DFT results

Within HSE06+D3, AgGaP2Se6 (space group P-31c, trigonal) is found to have a calculated minimum direct band gap of 1.44 eV, a density of 5.32 g/cc and an energy above the convex hull of competing phases of -20 meV/atom. As measured, AgGaP2Se6 (α, orthorhombic, Pbca) has a band gap of 2.6 eV. As measured, AgGaP2Se6 (β, trigonal) has a density of 5.05 g/cm³ (calculated from lattice parameters, X-ray density).

Mn4Co4GeSi3 (space group Pm, monoclinic) was studied in r²SCAN, where its density equals 6.92 g/cc, its energy above the convex hull of competing phases equals 19 meV/atom, its cohesive energy equals 4.54 eV atom⁻¹ and its total density of states (TDOS) at E_F equals 0.17 per eV per atom.

Within r²SCAN, LaScO3 (space group Imma, orthorhombic) (remark: without LO-TO splitting) is found to have an ω_max(Γ) of 694 1/cm.

RhSi2 (space group Fm-3m, cubic) was studied in r²SCAN, where its cell volume per atom equals 15.0 Å³ per atom.

Within r²SCAN, chalcopyrite BeSnP2 is found to have a bulk modulus B of 79 GPa.

Y3CS (space group C2, monoclinic) was studied in GGA-PBEsol, where its bulk modulus B equals 83 GPa.

RuSi2 (space group Cmce, orthorhombic) (temperature: 300, carriers: holes, doping: 19) was studied in r²SCAN, where its effective polar optical phonon energy equals 51 meV and its input longitudinal modulus for the AMSET calculation equals 365 GPa.

TeSeO4 (space group Pnma, orthorhombic) was studied in HSE, where its electronic dielectric constant equals 3.84, its frequency of the softest optical mode at the Brillouin-zone center equals -21 1/cm and its highest Γ-point phonon frequency including LO–TO splitting equals 874 1/cm.

MgZr2N3 (space group I41/amd, tetragonal) was studied in r²SCAN, where its cell volume per atom equals 11.6 Å³ per atom.

Within HSE, SrCaPb2O6 (space group R3, rhombohedral) is found to have a cell volume per atom of 15.0 Å³ per atom.

Within ensemble Monte Carlo (on r2SCAN's valleys corrected by HSE06, with an input set by hand), AgGaGeSe4 (space group I-4) (bands: hse06, direction: fastest, kelvin: 300, field: 100, length: 50, height: 0.55) (remark: with an input chosen by hand) is found to have an electron peak velocity v_peak of 1.36 10⁷ cm/s, an electric field to reach 90% of the maximum electron drift velocity of 19 kV/cm, an electric field at peak electron drift velocity of 26 kV/cm, a drop in electron drift velocity from its peak to its value at twice the peak field of 25 %, a v_drift (electrons, F = 100 kV/cm) of 0.74 10⁷ cm/s and a mean electron energy ⟨E⟩ (F = 100 kV/cm) of 0.577 eV.

Within r²SCAN, a (1 2 1)-oriented Mn2FeB4 surface (space group Immm, orthorhombic) is found to have a surface energy γ of 2.01 J m-2.

Within r2SCAN+rVV10, La4Be5B11O27F (space group P1) is found to have a formation enthalpy of -3.08 eV atom⁻¹.

K2BaHgSb2 (space group Pmc21, orthorhombic) was studied in PBE0, where its magnetization M equals 0.00 μ_B/atom.

Within r²SCAN, Ga8As7N (space group F-43m, cubic) is found to have a cell volume per atom of 21.1 Å³ per atom.

PbSnTeSe (space group P4/nmm) was studied in r2SCAN+rVV10, where its formation enthalpy equals -0.47 eV atom⁻¹.